Simulation summary

a mean-field microkinetic model on optB88-vdW//rev-vdW-DF2 (worse than guessing on published processes) predicts that thermal ALD of PtSi on Si-terminated PtSi(011) (axes b < a < c) from Pt(CH3)2(CO)2, then Si2H6 (doses: 10 Pa for 2 s then 100 Pa for 10 s, with 5 s purges) (remark: this model missed its lab check; growth from the precursor alone may be false; the model has no sink for the precursor's carbon, so any that stays limits growth; saturation is unsure, as dense layers rebuild the surface; no growth of PtSi, with solid C favoured; that may be false, as this functional puts deposition too far uphill) has a net GPC (Pt, 100 °C) of 0.00 atoms/nm² and a net GPC (Si, 100 °C) of 0.00 atoms/nm².